Computed values

- (11-20) Ti2CN surface (R-3m, no. 166), 4.5 Å slab: PBE work function 3.82 eV
- (100) TiSi2-type TiGe2 surface, 5.0 Å slab: PBEsol work function 4.03 eV
- (11-20) VTiCN surface (R3m, no. 160), 4.4 Å slab: vdW-DF2 work function 3.92 eV
- (100) TiGeSi surface (C2/c, no. 15), 4.2 Å slab: PBE work function 4.31 eV
- (10-10) Hf3Sb2S3 surface (P-62m, no. 189), 6.2 Å slab: vdW-DF-cx work function 3.38 eV
- (010) ScCoSi surface (Pnma, no. 62), 5.9 Å slab: PBE work function 3.69 eV
- Pt2Ni3Cu, (001)-cut slab, ~12 Å slab cut parallel to {101} of the tetragonal parent structure, with Pd occupying the outermost Ni sites: PBE (remark: doubtful) work function 5.25 eV
- NiO (Fm-3m), (001) surface, 6.1 Å film: PBEsol (remark: doubtful) work function 4.17 eV [experiment: NiO (Fm-3m): work function 6.3 eV (photoemission spectroscopy)]
- (11-20) PdPtTe2 surface (P-3m1, no. 164), 10.5 Å slab: WC work function 4.68 eV
- TiPtSTe3 (Pm, no. 6), two-dimensional structure, 1L nanosheet: PBE+D3(BJ) (remark: doubtful) work function 4.35 eV
- W2MoS4Se2, Sb_{Se} defect (next to 2 Mo and 1 W) in a sheet, sublattice concentration 1/6: revTPSS (remark: doubtful) work function 5.74 eV
- Sb4PTe5, two-dimensional structure, intermediate pair configuration: HSE06 (remark: doubtful) work function 5.06 eV
- AuNiSn, (001)-cut slab, ~12 Å thick, outermost Sn replaced by Pb: PBEsol work function 4.14 eV
- ZrPtSe3Te (Cm), sheet, 1 layer: rev-vdW-DF2 (remark: doubtful) work function 4.61 eV
- (100) SrRu2As2 surface (I4/mmm, no. 139), 8.3 Å slab: LDA work function 4.27 eV
- (11-20) TaNbC surface (P3m1, no. 156), 4.7 Å slab: LDA work function 3.43 eV
- (10-10) ZrTi2N3 surface (P-3m1, no. 164), 5.3 Å slab: PBEsol work function 4.10 eV
- (110) BeNi surface (Pm-3m, no. 221), 9.1 Å slab: PBEsol work function 5.24 eV
- MgAl5, (010)-cut slab, ~7 Å slab cut parallel to {110} of the cubic parent structure, with In occupying the outermost Al sites: r2SCAN+SOC work function 3.84 eV
- (001) BaNiS2 surface (P4/nmm, no. 129), 8.8 Å slab: PBEsol work function 4.02 eV
- (11-20) TiCrSe2 surface (P-3m1, no. 164), 7.1 Å slab: PBEsol work function 4.21 eV
- LaYC2I2 (Cm), sheet, 2 layers: PBE+D3(BJ) (remark: doubtful) work function 4.47 eV
- La2C2IBr, neutral Br-on-I antisite in a sheet, 24-atom cell: PBEsol work function 4.73 eV
- marcasite-type RuSb2 (Pnnm), (010) surface, 16.7 Å film: LAK work function 4.66 eV